Simulation summary

According to PBEsol on r2SCAN geometries, solute Mg atoms in tantalum nitride (TaN) (#189) (rich limits set by the pure elements or spontaneous vacancies, ignoring other compounds) (remark: the same calculation in r2SCAN missed its lab check; may not be converged with the cell's size; this route is in doubt) has an equilibrium activation energy Q for diffusion via Ta vacancies in the Ta-rich limit, measured from its lowest-energy site of 7.43 eV and an equilibrium activation energy Q for diffusion via Ta vacancies in the N-rich limit, measured from its lowest-energy site of 4.74 eV.
According to optB86b-vdW on r2SCAN geometries, solute Zr atoms in ditantalum nitride (Ta2N) (#162) (rich limits set by the pure elements or spontaneous vacancies, ignoring other compounds) (remark: the same calculation in r2SCAN missed its lab check) has an equilibrium activation energy Q for diffusion via Ta vacancies in the Ta-rich limit, measured from its lowest-energy site of 6.18 eV and an equilibrium activation energy Q for diffusion via Ta vacancies in the N-rich limit, measured from its lowest-energy site of 4.63 eV.
At the r²SCAN level, dissolved Pd in TaSi2 (P6222) (rich limits set by the pure elements or spontaneous vacancies, ignoring other compounds) (remark: this method missed its lab check; this route is in doubt) shows an equilibrium activation energy Q for diffusion via Ta vacancies in the Ta-rich limit, measured from its lowest-energy site of 10.78 eV and an equilibrium activation energy Q for diffusion via Ta vacancies in the Si-rich limit, measured from its lowest-energy site of 7.33 eV.
According to r²SCAN, solute Os atoms in tantalum carbide (TaC) (#225) (rich limits set by the pure elements or spontaneous vacancies, ignoring other compounds) (remark: this method missed its lab check) has an equilibrium activation energy Q for diffusion via Ta vacancies in the Ta-rich limit, measured from its lowest-energy site of 7.00 eV, an equilibrium activation energy Q for diffusion via C vacancies in the Ta-rich limit, measured from its lowest-energy site of 5.70 eV, an equilibrium activation energy Q for diffusion via Ta vacancies in the C-rich limit, measured from its lowest-energy site of 6.37 eV and an equilibrium activation energy Q for diffusion via C vacancies in the C-rich limit, measured from its lowest-energy site of 7.59 eV.